First-principles data

- ordered BeSe0.5S0.5 (I-42d): r2SCAN mean on site force constant (Be) 137 N/m, mean on site force constant (Se) 184 N/m, mean on site force constant (S) 187 N/m
- Ti3W (Fm-3m): r2SCAN mean on site force constant (Ti) 96 N/m, mean on site force constant (W) 99 N/m
- luzonite-type In0.25Ga0.75P: r2SCAN mean on site force constant (In) 170 N/m, mean on site force constant (Ga) 158 N/m, mean on site force constant (P) 192 N/m
- magnesium orthosilicate (Fddd): r2SCAN mean on site force constant (Mg) 150 N/m, mean on site force constant (Si) 767 N/m, mean on site force constant (O) 298 N/m
- Cs3Pb2(CO3)3I (C2/m): r2SCAN mean on site force constant (Cs) 31 N/m, mean on site force constant (Pb) 126 N/m, mean on site force constant (C) 862 N/m, mean on site force constant (O) 367 N/m, mean on site force constant (I) 20 N/m
- Ni2B (I4/mcm): r2SCAN mean on site force constant (Ni) 199 N/m, mean on site force constant (B) 143 N/m
- Sr3AsN (Pnma): r²SCAN+rVV10 mean on site force constant (Sr) 82 N/m, mean on site force constant (As) 60 N/m, mean on site force constant (N) 98 N/m
- dihafnium sulfide (P63/mmc): r2SCAN mean on site force constant (Hf) 181 N/m, mean on site force constant (S) 163 N/m
- SrGa2Si2O8 (P21/c): r2SCAN mean on site force constant (Sr) 93 N/m, mean on site force constant (Ga) 403 N/m, mean on site force constant (Si) 751 N/m, mean on site force constant (O) 323 N/m
- boron monoselenide (R-3m): r²SCAN+rVV10 mean on site force constant (B) 272 N/m, mean on site force constant (Se) 222 N/m
- YMn8Fe4 (Cm): r2SCAN mean on site force constant (Y) 107 N/m, mean on site force constant (Mn) 116 N/m, mean on site force constant (Fe) 149 N/m
- IrS4 (P21/c): r²SCAN+rVV10 mean on site force constant (Ir) 279 N/m, mean on site force constant (S) 179 N/m
- Zn3MnSe4 (P-43m): r2SCAN mean on site force constant (Zn) 87 N/m, mean on site force constant (Mn) 118 N/m, mean on site force constant (Se) 116 N/m
- Cu2CdGeTeSe3 (Cm): r²SCAN+rVV10 mean on site force constant (Cu) 67 N/m, mean on site force constant (Cd) 82 N/m, mean on site force constant (Ge) 178 N/m, mean on site force constant (Te) 135 N/m, mean on site force constant (Se) 131 N/m
- CuMnSnS4 (Imma): r2SCAN mean on site force constant (Cu) 65 N/m, mean on site force constant (Mn) 117 N/m, mean on site force constant (Sn) 165 N/m, mean on site force constant (S) 122 N/m
- CsRb3Mg2Pb2 (Pm): r2SCAN mean on site force constant (Cs) 19 N/m, mean on site force constant (Rb) 15 N/m, mean on site force constant (Mg) 48 N/m, mean on site force constant (Pb) 50 N/m
- FeNi3 (P63/mmc): r2SCAN mean on site force constant (Fe) 153 N/m, mean on site force constant (Ni) 167 N/m
- VFeRuAl (F-43m): r2SCAN mean on site force constant (V) 203 N/m, mean on site force constant (Fe) 200 N/m, mean on site force constant (Ru) 291 N/m, mean on site force constant (Al) 198 N/m
- BaGeIrO6 (P312): r2SCAN mean on site force constant (Ba) 81 N/m, mean on site force constant (Ge) 361 N/m, mean on site force constant (Ir) 757 N/m, mean on site force constant (O) 228 N/m
- Y2ZrS5 (Pnma): r2SCAN mean on site force constant (Y) 114 N/m, mean on site force constant (Zr) 197 N/m, mean on site force constant (S) 123 N/m
- RbVP2S7 (C2): r²SCAN+rVV10 mean on site force constant (Rb) 21 N/m, mean on site force constant (V) 158 N/m, mean on site force constant (P) 366 N/m, mean on site force constant (S) 158 N/m
- Rb2MgH4 (Pnma): r2SCAN mean on site force constant (Rb) 25 N/m, mean on site force constant (Mg) 139 N/m, mean on site force constant (H) 43 N/m
- C12H4F6 (C2/c): r²SCAN+rVV10 mean on site force constant (C) 791 N/m, mean on site force constant (H) 227 N/m, mean on site force constant (F) 267 N/m
- orthorhombic FeAlO3: r²SCAN+U mean on site force constant (Fe) 277 N/m, mean on site force constant (Al) 362 N/m, mean on site force constant (O) 254 N/m
- KSrNb2O6F (Immm): r2SCAN mean on site force constant (K) 34 N/m, mean on site force constant (Sr) 102 N/m, mean on site force constant (Nb) 586 N/m, mean on site force constant (O) 219 N/m, mean on site force constant (F) 89 N/m
- BaSrMgBi2 (Cmc21): r²SCAN+rVV10 mean on site force constant (Ba) 46 N/m, mean on site force constant (Sr) 66 N/m, mean on site force constant (Mg) 59 N/m, mean on site force constant (Bi) 72 N/m
- RbNaS (P4/nmm): r²SCAN+rVV10 mean on site force constant (Rb) 30 N/m, mean on site force constant (Na) 47 N/m, mean on site force constant (S) 60 N/m
- Mg2(SO3)(SO4) (P-1): r2SCAN mean on site force constant (Mg) 157 N/m, mean on site force constant (S) 996 N/m, mean on site force constant (O) 346 N/m
- Ba2Hf3S8 (C2/m): r²SCAN+rVV10 mean on site force constant (Ba) 80 N/m, mean on site force constant (Hf) 181 N/m, mean on site force constant (S) 120 N/m
- Al4TiO8 (C2/m): r2SCAN mean on site force constant (Al) 374 N/m, mean on site force constant (Ti) 372 N/m, mean on site force constant (O) 285 N/m
- rocksalt magnesium telluride: r²SCAN+rVV10 mean on site force constant (Mg) 47 N/m, mean on site force constant (Te) 71 N/m
- Cm6HfO12 (R-3): r2SCAN mean on site force constant (Cm) 217 N/m, mean on site force constant (Hf) 288 N/m, mean on site force constant (O) 129 N/m